{"compound": "a shorted capacitor of polar (Pca21) ZrO2 (001) between W(110) electrodes", "system": "8 cation planes thick, bcc W strained to fit the film, abrupt single-domain model, polarization counted from cubic fluorite, with 1/2 O removed and 1/2 F added for each outermost cation at its top interface, polarized toward the top interface, at the interface that the polarization points away from", "method": "r²SCAN+rVV10", "remark": "not checked against measurements", "vertical distance between the outermost film cations and the electrode's surface plane [Å]": 2.78, "out-of-plane buckling of the electrode's atomic layer adjacent to the film [Å]": 0.23, "σ_Bader (electrode half next to the interface) [e/nm²]": 3.03, "average net Bader charge of the outermost O in the film [e]": -1.26, "maximum O–cation rumpling at the film's termination (positive for O outward) [Å]": 1.39}
{"compound": "α-Al2O3", "system": "zinc-zirconium pair (Zn_Al–Zr_Al), charge +1, spin 1/2, about C1 symmetry, nucleus: O with 4 Al at 1.88 to 2.04 Å, 2.42 Å from the atom with the most spin", "method": "HSE06 hybrid DFT", "spin-up minus spin-down p occupation in the atom's PAW sphere [electrons]": 0.167}
{"compound": "reaction Ti(N(CH3)2)4(g) + 3/2 SiH3Cl(g) → TiSi(s) + 1/2 SiHCl3(g) + 4 CH3NCH2(g) + 4 H2(g)", "method": "r²SCAN+rVV10//rev-vdW-DF2", "remark": "this method missed its lab check, putting depositions too far uphill", "ZPE-uncorrected reaction energy (electronic energies only) [eV]": 5.37, "reaction free energy at 200 °C with each gas at 1 bar [eV]": 0.87, "reaction free energy at 300 °C with each gas at 1 bar [eV]": 0.09, "reaction free energy at 400 °C with each gas at 1 bar [eV]": -0.70}
{"compound": "β-Si3N4(10-10) slab capped with 4.5 NH2/nm² and 4.5 NH/nm²", "system": "etch step (*N)SiF3 + HF(g) → *NH + SiF4(g) (HF breaking the last Si-N back bond, with a neighbouring group of the surface as the proton's relay; once the site has reacted with 2 HF; the site also has a dative bond to *NH2), A_cell = 1.32 nm²", "method": "r²SCAN+rVV10", "calculated pre-reaction bandgap of the thin slab with surface states [eV]": 4.09, "calculated band gap Eg of the thin slab after reaction (surface states included, any gas-phase product removed) [eV]": 4.05}
{"compound": "Si(111) with a monolayer of H (one on each outermost Si atom)", "system": "etch step (*Si)3SiI + I2(g) → (*Si)2SiI2 + *SiI (I2 breaking the Si-Si back bond), A_cell = 1.15 nm²", "method": "rev-vdW-DF2//r²SCAN+rVV10", "remark": "not checked against measurements", "reactant adsorption energy (negative if bound) [eV]": -0.42}
{"compound": "β-Ga2O3", "space_group": "C2/m", "system": "silver incorporated on the gallium sublattice (Ag_Ga), charge 0, spin 1, on the Ga site with 6 O at a mean 2.00 Å, about Cs symmetry, nucleus: O with 3 Ga at 1.87 to 2.08 Å and 1 Ag at 2.12 Å, 2.12 Å from the atom with the most spin", "method": "DD-PBE0 on HSE06 geometries", "¹⁷O Fermi contact term [MHz]": -31.6, "¹⁷O anisotropic hfi parameter (A∥ − a)/2 [MHz]": -16.3, "oxygen-17 quadrupole coupling constant (QCC) [MHz]": 2.05, "spin-up minus spin-down electron count in the atom's Voronoi cell [electrons]": 0.184}
{"compound": "Re single atom + 2 V_S2 (adjacent columns) in free-standing 1H-MoS2 monolayer", "method": "rev-vdW-DF2 on r²SCAN+rVV10 geometries", "remark": "the same calculation in r2SCAN+rVV10 missed its lab check; at its deepest site the atom has taken the place of one Mo, which it pushed off", "E_sheet + E_free atom − E_sheet+atom at the most stable site [eV]": 6.01, "most favorable site energy, adatom on the perfect sheet as reference [eV]": -4.14}
{"compound": "amorphous Ga-Zn oxide (Ga:Zn = 1:1)", "system": "Ga atom (with a share of the trapped electrons; neighbours O at 1.87, 1.93 and 1.95 Å; nearest metal Ga at 2.49 Å; 1.63 Å from the defect) at an O vacancy (charge 0; the missing O was bonded to 2 Ga and 2 Zn; nearest metals Ga at 1.2 Å, Ga at 1.6 Å, Zn at 2.4 Å, Zn at 2.4 Å and Zn at 3.4 Å)", "method": "r2SCAN meta-GGA", "remark": "such values missed their lab check; a learned potential made the glass", "C_Q(⁷¹Ga) [MHz]": -18.3, "EFG tensor asymmetry": 0.44}
{"compound": "O_i defect in amorphous Ga-Zn oxide, cation ratio Ga:Zn = 1:2", "system": "Fermi level at the conduction band edge, relative to ½O2", "method": "DD-PBE0", "remark": "a learned potential made the glass; not checked against measurements, and a related check on crystals missed", "std. dev. of formation energy over sites, q = 0 [eV]": 0.30, "std. dev. of formation energy over sites, q = -2 [eV]": 0.27}
{"compound": "reactant adduct in the vapor-phase ligand-exchange step Si(OCH3)4 + Zn(C2H5)2 → Si(CH2CH3)(OCH3)3 + Zn(C2H5)(CH3O)", "system": "calculated as a singlet", "method": "ωB97M-V//ωB97X-D3(BJ)", "remark": "not checked against measurements", "enthalpy relative to the separated reactants at 298 K [kJ/mol]": -35.0}
{"compound": "baddeleyite-type HfO2", "system": "barium-hydrogen pair (Ba_Hf–H_i), net magnetization 0 μB (q = +1), 1 μB (q = 0)", "method": "DD-r²SCAN", "remark": "one charge is never the lowest (negative U); such values missed their lab check", "effective vibrational energy ħΩ of the charge +1 state along the +1/0 configuration coordinate [meV]": 47, "reorganization energy in charge state 0, from the optimized geometry of charge state +1 [eV]": 4.15, "dimensionless Huang–Rhys coupling constant S for the defect relaxing in charge state 0 from its charge +1 geometry": 130, "effective vibrational energy ħΩ of the charge 0 state along the +1/0 configuration coordinate [meV]": 31}
{"compound": "Al vacancy near the pseudomorphic Al0.5Ga0.5N/GaN(0001) interface", "system": "d = 4.1 Å from interface 1 into Al0.5Ga0.5N, the Ga face (0001) of GaN against Al0.5Ga0.5N, 4-fold N coordination", "method": "HSE06 hybrid DFT", "remark": "one site in one model; the defect moves or rebonds away from this site", "net spin moment of the cell at charge +2 [μ_B]": 1, "shortest N–N internuclear distance across the vacancy with defect charge q = +2 [Å]": 1.42, "largest Hirshfeld-projected spin on any one atom, an N atom, charge state +2 [μ_B]": 0.58}
{"compound": "amorphous SiO2 capped with amorphous HfO2", "system": "added F atom (bonded to 2 Hf at 2.13 to 2.17 Å with an angle of 101°; 1.2 Å into the amorphous HfO2 from the interface) at an O vacancy with added F (charge +1; 1.2 Å into the amorphous HfO2 from the interface) in a stack", "method": "PBEsol ΔSCF on HSE06 geometries", "remark": "atoms' shifts narrowly missed their lab check; one small model of the interface; includes a wider rearrangement of the stack", "XPS binding energy of F 1s from the valence-band edge of amorphous HfO2, with single-line calibration to experiment [eV]": 684.02}
{"compound": "a-InZnO (In:Zn = 1:3)", "system": "O atom (bonded to 4 Zn; 2.41 Å from the defect) at interstitial H (charge +1; as a hydroxyl; nearest metals Zn at 2.4 Å, Zn at 2.4 Å, Zn at 2.6 Å, Zn at 2.6 Å and In at 2.6 Å)", "method": "r2SCAN meta-GGA", "remark": "such values missed their lab check; a learned potential made the glass", "oxygen-17 quadrupolar coupling C_Q [MHz]": -1.86, "EFG tensor asymmetry": 0.73}
{"compound": "polar HfO2 (Pca2_1, No. 29) with 12.5% Y occupancy of the cation positions, the dopants grouped on adjoining sites and 3.12% of the O positions left empty to compensate", "system": "crossing pathway (O through the cation planes, via Pbcm), uniform ferroelectric switching in a Hf28Y4O62 supercell at zero stress", "method": "DFT (PBEsol)", "remark": "not checked against measurements", "energy barrier for polarization reversal [meV per formula unit]": 175.5, "energy difference between the reversed and initial states at fixed dopant positions [meV per formula unit]": 11.9, "Ps = ΔP/2 along the c axis [μC/cm2]": 70.9}
{"compound": "monoclinic ZrO2", "space_group": "P21/c", "system": "Cl on O's site next to F on O's site, charge -1, spin 1/2, on the O site with 3 Zr at a mean 2.09 Å and the O site with 3 Zr at a mean 2.09 Å, about C1 symmetry, nucleus: Cl with 4 Zr at 2.41 to 3.04 Å, 1 F at 2.64 Å and 3 O at 2.64 to 2.76 Å, part of the defect, 2.49 Å from the atom with the most spin", "method": "r²SCAN on HSE06 geometries", "remark": "this charge is never the stable one", "³⁵Cl NQCC [MHz]": 8.15, "spin-up minus spin-down electron count in the atom's Voronoi cell [electrons]": 0.013}
{"compound": "CH3CH2OH(ads) → CH3CHOH(ads) + H(ads) on acetylacetonate-covered Ru(0001) (2.5 ligands/nm²)", "system": "1.59 nm² cell, acac: acetylacetonate", "method": "optB88-vdW//rev-vdW-DF2", "remark": "the same calculation in rev-vdW-DF2 missed its lab check on clean surfaces' barriers", "activation energy from the adsorbed reactant [eV]": 0.94, "Ea of the reverse step, with the products adsorbed apart as the reference [eV]": 0.89}
{"compound": "Mo(110) (clean)", "system": "band of the umbrella of CH3 bonded to two Mo and Pt (mixed with the umbrella of CH3 bonded to Pt; 2 modes per cell) at the reacting site after the step Pt(MeCp)Me3 → Pt(MeCp)Me2* + Me*, 1.1 nm² per periodic cell", "method": "r²SCAN+rVV10", "remark": "such values missed their lab check in r2SCAN+rVV10; other bonds also changed, which the equation doesn't show; the product may have lower forms", "harmonic freq. (intensity-weighted avg.) [cm⁻¹]": 1183, "vibrational wavenumber in the harmonic approximation with hydrogen exchanged for deuterium [cm⁻¹]": 906}
{"compound": "wurtzite-type Al0.67Sc0.33N(0001) capacitor with Ti-terminated TiN(111) electrodes at zero bias", "system": "8 cation planes thick, ordered alloy with zigzag chains of the rarer cation, rock-salt TiN strained to fit the film, abrupt single-domain model, with Hf in place of all the outermost cations at its top interface, polarized away from the top interface", "method": "r²SCAN+rVV10", "remark": "the same calculation in HSE06 missed its lab check; the electrode is strained by up to 5.6%", "n-type Schottky barrier with polarisation pointing away from the interface [eV]": 0.79, "Φn (P pointing toward the interface) [eV]": 1.83, "Φp (P pointing away from the interface) [eV]": 2.64, "hole injection barrier at the electrode to which the polarization points [eV]": 1.60}
{"compound": "cubic Sc2O3", "space_group": "Ia-3", "system": "vacancy of O, net spin 1 μB at charge +1 and 0 μB at charge 0", "method": "DD-r²SCAN", "(+1/0) CTL above the VBM [eV]": 4.81, "(+1/0) CTL below the CBM [eV]": 1.90}
{"compound": "c-BN", "system": "boron-on-nitrogen antisite (B_N), net magnetization 2 μB (q = 0), 1 μB (q = -1)", "method": "HISS", "remark": "the spin is unsure", "offset ΔQ of the potential energy curve minima for charge states 0 and -1 [amu^½ Å]": 0.67, "ΔR_max between charge states 0 and -1 [Å]": 0.10}
{"compound": "cubic BAs", "space_group": "F-43m", "system": "Sc on B's site, net spin 1 μB at charge +1 and 0 μB at charge 0", "method": "HISS", "remark": "it has rearranged away from the named sites; other motions may carry the capture; one vibration describes it poorly; from an extrapolated curve; such barriers missed their lab check, and real ones can be far lower", "Marcus barrier height for electron trapping at the defect with charge +1 [eV]": 0.80}
{"compound": "regular Si-O bond near the interface of HfO2/nitrided SiO2 on Si(001)", "system": "1.4 Å into the amorphous SiO2 from interface 2, the first interface of SiO2 with HfO2, total charge 0, reaction: Si-O + H2 → Si-H + H-O", "method": "HISS", "remark": "one path at one site in one model; an end point may not be fully relaxed; the reactants have a lower arrangement; not checked against measurements", "forward reaction barrier [eV]": 2.18, "total-energy change from initial to final state [eV]": 1.57}
{"compound": "TiSi2", "space_group": "Cmcm", "system": "tungsten incorporated on the titanium sublattice (W_Ti), Δμi ≤ 0 and vacancy E_f ≥ 0 as the only bounds on the rich limits, no limits from other compounds", "method": "optB86b-vdW on r²SCAN geometries", "remark": "not checked against measurements", "solution energy of W under Ti-rich conditions, relative to bulk W [eV]": 1.85, "solution energy of W under Si-rich conditions, relative to bulk W [eV]": 0.16}